When Hf$_{4}$SnPbAs$_{6}$ (I-42m, no. 121) (+0.8% biaxial strain in the (100) plane) is calculated with GGA-PBEsol, the strain energy is 2.159 meV atom⁻¹ and the avg. in-plane stress (+ = tension) is 2.095 GPa.
When TaCu$_{5}$ (P4/mmm, no. 123) is calculated with WC, the DOS within ~0.2 eV of E$_{F}$ is 0.497 states/eV per atom.
When HfV3B8 (P6/mmm) is calculated with GGA-PBEsol (remark: without LO-TO splitting), the ω$_{max}$(Γ) is 898 cm^-1.
We ran HSE on Zr$_{2}$AgIn (Cmmm, no. 65) (on the lattice of Zr2ZnIn) and found that its calculated E$_{g}$ is 0.0 eV.
We ran optB88-vdW on NiPtAl$_{2}$ (P4/mmm, no. 123) (on the lattice of RuPtAl2) and found that its lowest optical-branch frequency at the BZ center (negative for an imaginary mode) is 76.64 cm^-1.
When Ni6Au3Zn2Cu (C2/m) is calculated with PET-OMat-S (machine-learned potential), the aggregate shear-wave velocity V$_{S}$ is 2.029 km s⁻¹ and the Θ$_{D}$ (elastic) is 288.7 K.
When KClF$_{2}$ (C2/m, no. 12) is calculated with r²SCAN, the Θ$_{D}$ (elastic) is 186.1 K.
We ran DSH on ZnN$_{6}$ (C2, no. 5) and found that its calculated E$_{g}$^dir is 6.912 eV.